Q: What does ωB97M-V with measured sublimation enthalpies and rev-vdW-DF2's formation energy of the solid give for the reaction Mo((CH3)3CN)2(N(CH3)2)2(g) + 2 SiH2I2(g) → MoSi2(s) + 2 CH3C(CH2)CH3(g) + 2 CH3NCH2(g) + 4 H2(g) + 2 I2(g) + N2(g) (remark: this method missed its lab check)?
A: The enthalpy change of the reaction at 298 K is 2.88 eV.